r²SCAN+SOC gives FeCo2Ir9 in P4/mmm a m_orb(Fe) for M ∥ c of 0.066 μ_B, a m_orb(Co) for M ∥ c of 0.054 μ_B, a m_orb(Fe) for M ∥ a of 0.098 μ_B and a m_orb(Co) for M ∥ a of 0.060 μ_B.
r²SCAN+SOC gives YTa2Fe9 in R-3m a m_orb(Y) for M ∥ a of -0.006 μ_B.